Computed values

r2SCAN+rVV10 gives La,Al-codoped t-HfO2 (P42/nmc) with 3.12% La and 3.12% Al on the cation sublattice and 1.56% of O sites vacant for charge compensation (zero external stress, random alloy modelled by one Hf30LaAlO63 SQS) (remark: the tetragonal cell is distorted, and is tetragonal only on average) an effective coordination number of O of 3.3 and a mean bond length of O of 2.126 Å. r2SCAN on r2SCAN+rVV10 geometries predicts that an O atom (bonded to Ru, and to Si of the surface; one of 2 alike) of intact adsorbed RuO4 on Si(100)-(2×1) with two Cl atoms per dimer, one at each end (areal coverage of 0.85 per square nanometer) (remark: at best metastable, as a reacted form is lower; a bond of the surface opens; less sure, as electrons probably drifted into a level that the hole pulls down) has a Bader charge of O (with the core hole, counting its charge) of -0.77 e and an adsorbate's gain of Bader electrons with the core hole (which overstates the charge transfer) of 0.31. ωB97M-V/SMD//B3LYP-D4 predicts that the aqueous cleavage of the Si-O bond of Si(OH)2F-OSi(OH)3 (a cluster model of SiO2) by OH⁻ (4 further explicit waters, etchant at 1 mol/L, associative path) (remark: this method missed its lab check) has a Gibbs energy barrier at 25 °C (largest rise from the reactants or any minimum reached first) of 35.9 kJ/mol and a log10 of the Eyring rate per bond in s⁻¹ (25 °C, 1 mol/L of etchant) of 6.5. ωB97M(2)//PBE0-D3(BJ) predicts that the gas-phase reaction [GaCl2I]2 → 2 GaCl2I has a dissociation enthalpy at 298 K of 92.3 kJ/mol. ωB97M-V//ωB97X-D3(BJ) predicts that the Cl-loss channel forming GeI2⁻ in DEA to gaseous GeClI2 (remark: not checked against measurements) has a thermochemical threshold energy at 0 K of 0.30 eV. rev-vdW-DF2//r2SCAN+rVV10 gives the reaction [C2H5O]* + Ru(EtCp)2 → EtCp* + [C2H5O]Ru(EtCp) (Ru(EtCp)2 = bis(ethylcyclopentadienyl)ruthenium) at a full inhibitor layer of ethanol (bound by EtOH → C2H5O* + ½ H2; 5.9 per nm²), less one molecule per cell, on clean Mo(110) surface (surface cell area 1.54 nm²) (remark: not checked against measurements; a lower path may exist; from a constrained structure, not a true saddle; the reference layer relaxed to a lower form) a transition-state energy (relative to the separated reactants) of 3.94 eV and an activation barrier (from the adsorbed state) of 4.52 eV. a collision-limit estimate on r2SCAN-D4//PBE0-D3(BJ) predicts that the gas-phase reaction SnCl3(OSiMe3) → SnCl3 + OSiMe3 (remark: not checked against measurements) has a log10 of an upper bound on the high-pressure rate constant in s⁻¹ (200 °C) of -19.4, a log10 of an upper bound on the high-pressure rate constant in s⁻¹ (300 °C) of -12.6 and a log10 of an upper bound on the high-pressure rate constant in s⁻¹ (400 °C) of -7.8. PBEsol on rescaled r2SCAN geometries gives a freestanding 0.7 nm thick membrane with (110) surface orientation, made of Ta (elemental tantalum) (Im-3m, No. 229) (thickness 3 ML, temperature 300 K, current direction [001]) (remark: not checked against measurements) a ballistic conductance per width of 17.1 G₀/nm, a ballistic conductance per cross-sectional area of 1.91 ×10¹⁵ S/m², a ratio to the bulk's ballistic conductance per area of 1.03 and a ratio to the bulk's conductivity (at the same constant relaxation time) of 0.984. r2SCAN+rVV10 gives HfO2, polar orthorhombic phase (Pca21) (+3% biaxial strain in the (011) plane of the film) (remark: not checked against measurements) a lattice constant a of 5.388 Å, a lattice constant b of 5.032 Å and a lattice constant c of 5.077 Å. ωB97X-D3(BJ) predicts that an intermediate minimum on the potential energy surface for the gas-phase ligand exchange MoOCl3 + AlH3 → MoH(O)Cl2 + AlH2Cl (doublet, with both the old and the new bonds) has a Al-Cl distance (bond that the reaction forms) of 2.25 Å and a Al-Cl Mayer bond order (bond that the reaction forms) of 0.67. rev-vdW-DF2//r2SCAN+rVV10 predicts that the reaction [CH3O3S]* + Hf(NMe2)4 → NMe2* + [CH3O3S]Hf(NMe2)3 (Hf(NMe2)4 = tetrakis(dimethylamido)hafnium) at a full inhibitor layer of methanesulfonic acid (bound by MeSO3H + OH* → CH3SO3* + H2O; 3.4 per nm²), less one molecule per cell, on amorphous SiO2 with 4.1 OH per nm² (1.45 nm² cell) (remark: not checked against measurements; a higher saddle may lie on the way; an unconfirmed saddle; one patch of a glass that a learned potential made; the slab has a lower form) has a transition-state energy (relative to the separated reactants) of -0.29 eV and an activation barrier (from the adsorbed state) of 0.37 eV. r²SCAN predicts that glide on (111) with slip vector 1/2[1-10] in InAs (indium monoarsenide) (F-43m, No. 216) (shuffle set, free-hole concentration of 10×10²⁰ cm⁻³) (remark: not checked against measurements) has a unstable stacking fault energy (relaxed only along the normal) of 830 mJ/m², a fraction of the slip at the energy's maximum (relaxed only along the normal) of 0.5 and a greatest restoring stress (relaxed only along the normal) of 6.51 GPa. harmonic transition-state theory on rev-vdW-DF2 predicts that the reaction CH3CH2NHCH3* → CH3CHNHCH3* + H* on Ru(0001) (remark: this method missed its lab check on barriers) has a log10 of the forward rate constant in s⁻¹ (200 °C) of 8.3, a log10 of the forward rate constant in s⁻¹ (300 °C) of 9.1, a log10 of the forward rate constant in s⁻¹ (400 °C) of 9.7, a log10 of the backward rate constant in s⁻¹ (300 °C, per site at unit coverages) of 5.3 and a log10 of the reaction probability per collision from the gas (300 °C) of 0.0. collision theory for hard spheres 5 Å across gives the gas-phase reaction Si(CH3)3(OCH3) + Si(O)(OSiH3)2 → Si(CH3)3(OSi(OCH3)(OSiH3)2) (second reactant: a molecular model of a silanone, which is an Si=O; surface modeled: silica) (remark: not checked against measurements; no saddle was found, and the real rate may be far lower) a log10 of an upper bound on the rate constant in cm³ molecule⁻¹ s⁻¹ (100 °C, high-pressure limit) of -9.5, a log10 of an upper bound on the rate constant in cm³ molecule⁻¹ s⁻¹ (200 °C, high-pressure limit) of -9.5, a log10 of an upper bound on the rate constant in cm³ molecule⁻¹ s⁻¹ (300 °C, high-pressure limit) of -9.4 and a log10 of an upper bound on the rate constant in cm³ molecule⁻¹ s⁻¹ (400 °C, high-pressure limit) of -9.4. PBEsol gives (La, F) co-doped anatase TiO2 (1 La_Ti + 1 F_O in 8 f.u.) (minimum-energy configuration among those examined, symmetry P1, at zero applied stress, ideal anatase axes ordered a ≤ b) (remark: not checked against measurements; functionals give different space groups) a lattice constant a of 3.775 Å, a lattice constant b of 3.790 Å, a lattice constant c of 10.310 Å, a volume per formula unit of 36.86 Å³ and a largest deviation of a cell angle from 90° of 1.2 degrees. rev-vdW-DF2 predicts that SiCl2 adsorbed on (112)-oriented, Si-terminated tetragonal MoSi2 after prior adsorption of 7.3 N atoms/nm² (supercell area of 1.24 nm²) (remark: this method missed its lab check on clean surfaces; the surface itself rearranges; the layer has a lower arrangement that the search missed; may include a further rebuilding of the surface) has an adsorption energy (negative if bound) of -1.82 eV and a change in adsorption energy from the clean surface (positive if weaker) of 0.32 eV. PBE0-D3(BJ)//ωB97X-D3(BJ) predicts that the gas-phase ion-pair formation e⁻ + HfMe(NMe2) → Hf(NMe2)⁺ + CH3⁻ + e⁻ (remark: not checked against measurements; the spin-orbit correction may lower a closed shell slightly too much) has a thermochemical threshold energy at 0 K of 8.94 eV. HSE06 (partly with r2SCAN force constants) + T-matrix and Boltzmann transport predicts that an interstitial Fe atom in diamond (carbon) (charge q = 0, 2S = 2) (remark: the same calculation in r2SCAN missed its lab check; leaves out scattering by the defect's spin or reorientation; from a small supercell, whose images affect the defect strongly) has a lattice thermal conductivity at 300 K (1e17 defects/cm³) of 2580 W/(m K), a lattice thermal conductivity at 300 K (1e18 defects/cm³) of 2300 W/(m K), a lattice thermal conductivity at 300 K (1e19 defects/cm³) of 1320 W/(m K) and a lattice thermal conductivity at 300 K (1e20 defects/cm³) of 422 W/(m K). binary-encounter-Bethe (BEB) theory on Hartree-Fock orbitals with an ωB97M-V threshold predicts that gaseous InH(OMe)2 (name: hydridodimethoxoindium) (remark: not checked against measurements) has a total electron-impact ionization cross section at 10 eV of 0.0729 Å², a total electron-impact ionization cross section at 12 eV of 0.538 Å², a total electron-impact ionization cross section at 15 eV of 1.66 Å², a total electron-impact ionization cross section at 20 eV of 4.21 Å², a total electron-impact ionization cross section at 30 eV of 8.16 Å² and a total electron-impact ionization cross section at 50 eV of 12.0 Å². RPBE//rev-vdW-DF2 predicts that the reaction Co(tmeda)* → Co(CH3N(CH2)CH2CH2N(CH3)CH3)* + H* on Al/Co-terminated CoAl(110) (tmeda: tetramethylethylenediamine) (remark: may include the slab's own magnetism; the program warned about an electronic state) has an activation barrier from the adsorbed reactant of 1.17 eV. HSE06 gives a Ni substitutional on Ga in β-gallium sesquioxide (C2/m, No. 12) (at the Ga site with 6 O neighbors (average distance 2.00 Å), spin moment 1 μB in the 0 charge state and 2 μB in the -1 charge state) (remark: a lower electronic state was found; such values missed their lab check) an emission width at 0 K (electron capture at charge 0) of 0.61 eV. harmonic transition-state theory on RPBE//rev-vdW-DF2 predicts that the reaction Co(iPr-amd)* → Co* + iPr-amd* on Co(0001) (iPr-amd: N,N'-diisopropylacetamidinate) has a log10 of the forward rate constant in s⁻¹ (200 °C) of 3.7, a log10 of the forward rate constant in s⁻¹ (300 °C) of 5.3, a log10 of the forward rate constant in s⁻¹ (400 °C) of 6.4 and a log10 of the backward rate constant in s⁻¹ (300 °C, per site at unit coverages) of 6.5. vdW-DF2 gives CF3COOH(ads) on TiN(111) with NH termination, one NH on every next nitrogen lattice site (intact molecule, surface coverage 1.08 nm^-2) (remark: not checked against measurements; an idealized termination) an adsorption energy (negative if bound) of -0.45 eV. r2SCAN on r2SCAN+rVV10 geometries predicts that 2H-MoTe2 (P63/mmc) substitutionally doped with arsenic to 5.4×10²⁰ cm⁻³ (2.08% of the tellurium sites) (periodically doped layered bulk, dopants neutral, r2SCAN+rVV10 cell kept as before doping) (remark: not checked against measurements) has a change from spin-orbit coupling in the Fermi level's depth in the band (undoped host with as many holes in rigid bands) of -0.018 eV. r2SCAN+rVV10 gives Pca2₁ ZrO2 with 18.8% Sn on the cation sites (zero external stress, random alloy modelled by one Zr26Sn6O64 SQS) (remark: not checked against measurements; uncertain, as one strain is very soft) a Hill bulk modulus of 142 GPa and a Hill shear modulus of 94 GPa. DD-r2SCAN + one-dimensional multiphonon theory with HSE06 coupling predicts that a Rh substitutional on Si in zincblende Si0.5Ge0.5 (ordered-alloy cell, N↑ − N↓ equivalent to 1 μB with defect charge 0 and 0 μB with defect charge -1) (remark: the same atoms are lower as another defect; from an extrapolated curve; depends on where the coupling is taken; such values missed their lab check badly, and real capture can be far faster) has a direct multiphonon capture cross-section at 300 K (electron capture at charge 0) of 1.6e-15 cm². r2SCAN+rVV10 gives wurtzite GaN with Mg on 25% of the cation sites and Nb on 12.5% of the cation sites (stress-free, one quasi-random Ga30Mg12Nb6N48 cell, single domain) (remark: this method missed its lab check) a piezoelectric constant d33 of 7.2 pm/V, a piezoelectric constant d31 of -2.8 pm/V, a piezoelectric constant d15 of -3.3 pm/V and a piezoelectric constant d33,f of a clamped film (along c) of 4.95 pm/V. ωB97M-V//ωB97X-D3(BJ) predicts that gaseous Nb(NH2)3⁻ (quartet, anion of: triamidoniobium) (remark: a ground state's spin is unsure) has an electronic energy of the doublet relative to the quartet of -0.01 eV. one-shot HSE06 on r2SCAN+rVV10 orbitals and geometries predicts that a free-standing (010) slab of monoclinic (P21/c) ZrO2 with 6 cation layers (under +1.5% biaxial strain, clean surfaces) (remark: this method missed its lab check; the k-mesh can miss a band edge) has an ionisation energy (from the bulk band edge, mean of both faces) of 8.77 eV. a mean-field microkinetic model on optB88-vdW//rev-vdW-DF2 (worse than guessing on published processes) predicts that thermally activated atomic layer deposition of TiSi2 on (111)-oriented, silicon-terminated C54-TiSi2 via consecutive Ti(CH3)Cl3, Si2Cl6 and H2 exposures (doses: 10 Pa for 2 s then 100 Pa for 10 s then 100 Pa for 10 s, with 5 s purges) (remark: this model missed its lab check; the model has no sink for the precursor's carbon, so any that stays limits growth; saturation is unsure, as dense layers rebuild the surface; no growth of TiSi2, with solid TiC favoured; that may be false, as this functional puts deposition too far uphill) has a net Si growth per cycle (100 °C) of 0.00 atoms/nm² and a net Ti growth per cycle (100 °C) of 0.00 atoms/nm². ωB97M-V//PBE0-D3(BJ) gives the gas-phase reaction Ag(MeCp) → Ag + MeCp (remark: not checked against measurements) a bond dissociation enthalpy at 298 K of 138.9 kJ/mol, a Gibbs energy of reaction at 298 K and 1 bar of 103 kJ/mol, a Gibbs energy of reaction at 500 K and 1 bar of 77 kJ/mol and a Gibbs energy of reaction at 700 K and 1 bar of 51 kJ/mol. ωB97X-D3(BJ) predicts that gaseous LaCl3(OMe2)⁻ (doublet, anion of: trichloro(dimethyl ether)lanthanum) has a Hirshfeld charge on the La atom of 0.22 e, a least positive Hirshfeld charge on one Cl atom of -0.43 e, a most positive Hirshfeld charge on one Cl atom of -0.41 e, a Hirshfeld charge on the dimethyl ether ligand of 0.03 e, a Hirshfeld spin population on the La atom of 0.86 and a Hirshfeld spin population on each Cl atom of 0.01.